formula; space group; functional; result
NaAgSc2O4; No. 194; r2SCAN+rVV10; volume per atom 13 A^3/atom
Ni4B2P; No. 62; DFT-r2SCAN; "volumetric mass density 7.41 g/cm3; signed distance to the hull of all other phases (positive above) 86 meV atom⁻¹; energy of cohesion 5.20 eV/atom; density of states at the Fermi energy 0.45 per eV per atom"
CsPaN2; No. 166; r2SCAN+rVV10; theoretical bandgap 1.6 eV
Ti5Ga2; Imma; DFT-PBEsol; "shear modulus of elasticity 62 GPa; Young's modulus E 161 GPa"